First-principles data

Compound  Space group  Method  Remark  E$_{mix}$ (ref. CuGa$_2$AsTe$_2$ and AgGa$_2$AsTe$_2$, both I-4m2) [meV/atom]
CuAgGa$_4$As$_2$Te$_4$  C222, orthorhombic  PBEsol+U+SOC  doubtful: it includes the strain energy of another functional's geometry  3.419